Within DFT-r2SCAN, In2Pt2Pd (C2/c) is found to have a mean atoms-in-molecules (AIM) charge on Pd of -0.33 e, a mean atoms-in-molecules (AIM) charge on Pt of -0.71 e and a mean atoms-in-molecules (AIM) charge on In of 0.87 e.
Within DFT-r2SCAN, antiferroelectric NaCN (Pmmn) is found to have a mean atoms-in-molecules (AIM) charge on Na of 0.89 e, a mean atoms-in-molecules (AIM) charge on C of 0.71 e and a mean atoms-in-molecules (AIM) charge on N of -1.60 e.
Within DFT-r2SCAN, HfCu2Zn (Fm-3m) is found to have a mean atoms-in-molecules (AIM) charge on Hf of 1.54 e, a mean atoms-in-molecules (AIM) charge on Cu of -0.72 e and a mean atoms-in-molecules (AIM) charge on Zn of -0.11 e.
AuPdBa5 (C2/c) was studied in DFT-r2SCAN, where its mean atoms-in-molecules (AIM) charge on Ba equals 0.72 e, its mean atoms-in-molecules (AIM) charge on Pd equals -1.79 e and its mean atoms-in-molecules (AIM) charge on Au equals -1.82 e.